Computed values

Zr3Sn2C (P4132); a learned potential, on a structure that the potential relaxed and DFT didn't; MLIP-relaxed volume (no DFT relaxation): 18.44 Å³ per atom; MLFF formation energy E$_{form}$ of the MLFF-optimised structure without DFT re-optimisation: -0.573 eV/atom; ΔE$_{MLIP}$ vs. competing phases (MLIP-relaxed, not DFT-relaxed): 270 meV/atom
Li$_{6}$GeSi (P4/mmm, No. 123); a learned potential, on a structure that the potential relaxed and DFT didn't; MLIP-relaxed volume (no DFT relaxation): 14.60 Å³ per atom; MLFF formation energy E$_{form}$ of the MLFF-optimised structure without DFT re-optimisation: -0.274 eV/atom; ΔE$_{MLIP}$ vs. competing phases (MLIP-relaxed, not DFT-relaxed): 49 meV/atom